DFT-HSE06 predicts that a Rh interstitial defect (Rhᵢ) in 4H-silicon carbide (4H polytype, q = 0, S = 1/2, ~C1) has a total spin population on the C atoms of 0.62 electrons, a total spin population on the Rh atoms of 0.26 electrons and a total spin population on the Si atoms of 0.12 electrons.

PBEsol on HSE06 geometries gives substitutional S complexed with substitutional Si (SC–SiC) in cubic diamond (carbon) (Q = -1, S = 1/2, point group ~Cs) a total spin population on the C atoms of 0.77 electrons, a total spin population on the S atoms of 0.21 electrons and a total spin population on the Si atoms of 0.01 electrons.

PBEsol on HSE06 geometries predicts that C on O's site next to Sn on Hf's site in monoclinic HfO2 in P21/c (charge +1, spin 1/2, on the O site with 3 Hf at a mean 2.08 Å, about C1 symmetry) (remark: this charge is never the stable one) has a total spin population on the C atoms of 0.63 electrons, a total spin population on the Hf atoms of 0.12 electrons, a total spin population on the O atoms of 0.26 electrons and a total spin population on the Sn atoms of -0.01 electrons.

DFT-HSE06 predicts that C replacing Si complexed with S replacing O (CSi–SO) in α-quartz silica (+1 charge state, S = 1/2, symmetry close to C1) has a total spin population on the C atoms of 0.00 electrons, a total spin population on the O atoms of 0.12 electrons, a total spin population on the S atoms of 0.88 electrons and a total spin population on the Si atoms of 0.01 electrons.

r2SCAN on HSE06 geometries predicts that C on O's site next to Si on Zr's site in monoclinic ZrO2 in P21/c (charge -1, spin 1/2, on the O site with 4 Zr at a mean 2.21 Å, about C1 symmetry) (remark: this charge is never the stable one) has a total spin population on the C atoms of 0.71 electrons, a total spin population on the O atoms of 0.18 electrons, a total spin population on the Si atoms of 0.00 electrons and a total spin population on the Zr atoms of 0.10 electrons.

PBEsol on HSE06 geometries gives C replacing O complexed with Sr replacing Hf (CO–SrHf) in ordered Hf₀.₅Zr₀.₅O₂ in Pc, monoclinic (polar orthorhombic, layer-by-layer Hf/Zr ordering on (001), defect charge +1, total spin 1/2, O site (nearest neighbors: 2 Hf + 2 Zr, avg. 2.19 Å), defect point group ≈ C1) (remark: this charge is never the stable one) a total spin population on the C atoms of 0.51 electrons, a total spin population on the Hf atoms of 0.07 electrons, a total spin population on the O atoms of 0.30 electrons, a total spin population on the Sr atoms of 0.00 electrons and a total spin population on the Zr atoms of 0.12 electrons.

DD-PBE0 on HSE06 geometries gives C replacing O complexed with S replacing O (CO–SO) in β-gallium(III) oxide in C2/m, monoclinic (net charge +1, electron spin 1/2, host O sites with 3 bonds to Ga averaging 1.91 Å and 3 averaging 1.91 Å, symmetry close to C1) (remark: this charge is never the stable one) a total spin population on the C atoms of 0.66 electrons, a total spin population on the Ga atoms of 0.09 electrons, a total spin population on the O atoms of 0.14 electrons and a total spin population on the S atoms of 0.11 electrons.